DFT results

At the r2SCAN+rVV10 level, a free film of layered hexagonal (P63/mmc) GaN (bare, from bulk and surface energies alone) (remark: this method missed its lab check; rough under about 2 nm) shows a thickness below which it is more stable than the wurtzite (P63mc) phase (at that phase's density) of 0.84 nm.